First-principles data

[r2SCAN+rVV10] barium gallium tin hydride (BaGaSnH) (P3m1), As at the Sn position (As_{Sn}), substitution level 1/9 (remark: doubtful): substitutional energy = -0.24 eV
[r2SCAN] zirconium niobium molybdenum nitride (ZrNb2MoN4) (P3m1), neutral native N interstitial (N_{i}), 32-atom host supercell, chemical potentials taken from the elemental phases: energy of formation = 3.39 eV
[r2SCAN] La3Ag2 intermetallic (Fmmm): Debye temperature from elastic constants = 170.5 K
[r2SCAN] MgV2O4 (I41/amd), Ag substituting for Mg, 1 in 4 (remark: not the ground state): density of states within about 0.4 eV of the Fermi energy = 0.459 states/eV per atom, degree of spin polarisation around EF = 99.90 %, total magnetic moment per cell = 15 Bohr magnetons, highest spin magnetic moment among all atomic sites = 1.565 Bohr magnetons
[SevenNet-0+D3(BJ) (machine-learned potential)] zinc aluminate (Cmcm): Debye temperature from elastic constants = 599.7 K
[HSE06] MgSc2Sn2 intermetallic (P4/mbm): density of states within about 0.4 eV of the Fermi energy = 0.328 states/eV per atom
[r2SCAN] S2Se2SnV (P-3m1), In at the Sn position (In_{Sn}), substitution level 1/4: density of states within about 0.4 eV of the Fermi energy = 0.473 states/eV per atom, degree of spin polarisation around EF = 52.93 %, total magnetic moment per cell = 3.611 Bohr magnetons, highest spin magnetic moment among all atomic sites = 1.332 Bohr magnetons
[LDA] Sc2Te3 (C2/m), (010) surface, 12.2 Å film (remark: doubtful: it includes the strain energy of another functional's geometry): specific surface energy = 0.48 J m⁻²
[r2SCAN] MgPb4S4Se (C2/m): a-axis length = 13.80 Å, b lattice parameter = 4.141 Å, c = 10.33 Å
[HSE06] Ca3PdZn8 intermetallic (C2/m), Cd at the Ca position (Cd_{Ca}) (16-fold site), substitution level 1/9: substitutional energy = 0.32 eV
[WC] Ag2MnCr2S6 (C2/m), (010) surface, 10.2 Å film: net spin moment = 0.82 Bohr magnetons per atom
[RS-DDH] Ag3S3SeV (R3m), Pb at the Ag position (Pb_{Ag}), substitution level 1/12: calculated widest DOS gap near the Fermi level EF = 1.884 eV, calculated gap between the highest occupied and lowest unoccupied levels = 1.884 eV, total magnetic moment per cell = 1 Bohr magnetons, highest spin magnetic moment among all atomic sites = 0.982 Bohr magnetons